Simulation summary

- LaRb$_5$O$_4$ [#59]: an optimally tuned hybrid with spin-orbit coupling theoretical energy gap 3.83 eV
- Bi$_3$SI$_7$ [#156]: DFT-HSE06 theoretical energy gap 2.57 eV